Within r2SCAN meta-GGA, tetragonal perovskite CoBiO3 is found to have a formation energy per atom of -1.3 eV atom⁻¹.
GaInNa2Te4 (space group I-4) was studied in r2SCAN+rVV10, where its formation energy per atom equals -0.7 eV atom⁻¹.